Compound & Symmetry & Case & Theory & Remark & Result \\
\hline
Hf3Fe & P4/mmm & - & DFT (LDA) & - & electronic DOS in a window of about ±0.2 eV centered on the Fermi energy 1.219 states/eV per atom; Fermi velocity averaged over the Fermi surface 2.784 10⁵ m/s; spin polarisation in the vicinity of the Fermi level 4.45 %; largest on-site spin moment 0.212 μB \\
YbLa2O4I & P4/mmm & - & optPBE-vdW & - & heat of formation -3.1 eV per atom \\
InGa2TiP4 & P-42m & - & DFT (r2SCAN) & - & heat of formation -0.4 eV per atom \\
Li6UO6 & R-3m & +3% biaxial strain in the (0001) plane & PET-MAD-S 1.6 (machine-learned potential) & - & E_strain 11.38 meV atom⁻¹; average in-plane normal stress (+ tensile, − compressive) 5.108 GPa \\
Zr4PSe5 & C2/m & +2.4% biaxial strain in the (001) plane, other dimensions held & DFT (r2SCAN) & - & E_strain 14.38 meV atom⁻¹; average in-plane normal stress (+ tensile, − compressive) 3.874 GPa \\
Ge3Sn2SiN8 & Pm & - & HSE06@PBE & - & computed band gap 2.8 eV \\
YSc3In2N6 & Amm2 & -3.6% biaxial strain in the (001) plane, other dimensions held & vdW-DF-cx & doubtful & mh* (harmonic average over directions) 0.491 mₑ \\
Y5NiSe4 & I4/m & +1.6% biaxial strain in the (001) plane & hybrid DFT (HSE06) & - & computed band gap 0.0 eV \\